Q: What does r²SCAN+rVV10 give for the (010) face of Lu<sub>3</sub>SbS<sub>6</sub> (C2/c)?
A: The ionization potential is 5.97 eV.

Task: estimate the DFT-r2SCAN result for the (21-1) face of ScNbO<sub>4</sub> (P2<sub>1</sub>/c).
Answer: ionization potential 6.98 eV

Task: estimate the DFT-r2SCAN result for the (001) surface of Sr3Zr2O7 (I4/mmm).
Answer: ionization potential 4.53 eV

Q: What does r²SCAN+rVV10 give for the (10-10) surface of hexagonal antiperovskite Ba3SbN (P63/mmc)?
A: The ionization potential is 3.26 eV.

Q: What does DFT-r2SCAN give for the (10-14) face of NaScS<sub>2</sub> (R-3m)?
A: The ionization potential is 5.46 eV.

Q: What does r²SCAN+rVV10 give for the (10-12) face of LiBaSb (P6<sub>3</sub>/mmc)?
A: The ionization potential is 3.48 eV.

Task: estimate the r²SCAN+rVV10 result for the (01-12) face of Na<sub>3</sub>NbI<sub>2</sub>F<sub>6</sub> (P-3).
Answer: ionization potential 6.61 eV

Task: estimate the r²SCAN+rVV10 result for the (100) face of Ba<sub>3</sub>MgS<sub>3</sub>Cl<sub>2</sub> (Pnma).
Answer: ionization potential 5.57 eV

Task: estimate the DFT-r2SCAN result for the (11-22) face of K<sub>2</sub>ZrO<sub>3</sub> (P6<sub>3</sub>/mcm).
Answer: ionization potential 4.63 eV

Task: estimate the r²SCAN+D4 result for the (0001) face of AlGeSe (P-3m1).
Answer: ionization potential 4.44 eV

Task: estimate the vdW-DF-cx result for the (001) face of Ruddlesden–Popper Cs<sub>2</sub>SnI<sub>2</sub>Cl<sub>2</sub>.
Answer: ionization potential 4.63 eV

Task: estimate the r²SCAN+rVV10 result for the (10-14) face of PbSnTe<sub>2</sub> (R-3m).
Answer: ionization potential 4.44 eV

Q: What does r²SCAN+rVV10 give for the (0001) face of Cd<sub>3</sub>Zn<sub>2</sub>Cl<sub>10</sub> (R-3m)?
A: The ionization potential is 8.36 eV.

Task: estimate the r²SCAN+rVV10 result for the (001) face of MgZnSe<sub>2</sub> (P-4m2).
Answer: ionization potential 6.44 eV

Task: estimate the DFT-r2SCAN result for the (001) face of TaO(AsO<sub>4</sub>) (P4/n).
Answer: ionization potential 9.29 eV

Q: What does r²SCAN+rVV10 give for the (100) face of Tl<sub>2</sub>AlF<sub>5</sub> (P4/mmm)?
A: The ionization potential is 6.47 eV.

Q: What does r²SCAN+rVV10 give for the (100) face of BaIn<sub>2</sub>Te<sub>4</sub> (P4/nbm)?
A: The ionization potential is 5.69 eV.

Task: estimate the r²SCAN+D4 result for the (001) face of AcOBr (P4/nmm).
Answer: ionization potential 7.18 eV

Task: estimate the DFT-r2SCAN result for the (01-12) face of delafossite CuGaO<sub>2</sub>.
Answer: ionization potential 4.91 eV

Q: What does r²SCAN+rVV10 give for the (001) face of LaB<sub>2</sub>N<sub>3</sub> (C222<sub>1</sub>)?
A: The ionization potential is 2.23 eV.